[RPBE ΔSCF on r2SCAN+rVV10 geometries] RuAl(110) (clean surface), surface Ru atom (bonded to 6 Al and 4 Ru, and to C and O of the adsorbate; level with the adsorbate-free surface's top heavy atom) beside intact adsorbed acetone, areal coverage of 1.00 per square nanometer (remark: its lab check passed, but had no case like this): Ru 3d5/2 CLS relative to the substrate component = 0.47 eV